DFT results

When tetragonal dicalcium manganate (I4/mmm) is calculated with r2SCAN+U, the swelling on filling with Mg is 19.5 %, the mean voltage on filling with Mg is 1.62 V, the mean binding energy of Mg in the voids is 3.24 eV per atom, the energy above rivals once filled with Mg is 67 meV per atom and the mean voltage of filling it with Mg is 1.62 V.